Calculated properties

Within HSE06 (relaxed in HSE06), F on O's site in amorphous InGaZnO4 (at an O site originally bonded to Ga at 1.93 Å, Zn at 1.95 Å, Ga at 1.97 Å) (remark: a learned potential made the glass; not checked against measurements; one site in one model) is found to have an energy change on filling the oxygen vacancy from ½F2 (charge 0 before and +1 after, Fermi level at the conduction band edge, negative if favourable) of -5.06 eV and an energy change on filling the oxygen vacancy from ½F2 (charge +2 before and +1 after, Fermi level at the conduction band edge, negative if favourable) of -3.98 eV. the F_O defect in a-In-Zn-O (In/Zn = 2/1) (at an O site originally bonded to In at 2.07 Å, In at 2.15 Å, In at 2.23 Å, In at 2.52 Å) was studied in HSE06 (relaxed in HSE06) (remark: a learned potential made the glass; not checked against measurements; one site in one model), where its energy change on filling the oxygen vacancy from ½F2 (charge 0 before and +1 after, Fermi level at the conduction band edge, negative if favourable) equals -4.21 eV and its energy change on filling the oxygen vacancy from ½F2 (charge +2 before and +1 after, Fermi level at the conduction band edge, negative if favourable) equals -4.51 eV.